When Pb2Ge3 in R3m (on the lattice of Sn2Ge3) is calculated with r²SCAN, the density of states within about 0.2 eV of the Fermi level is 0.103 states/eV per atom.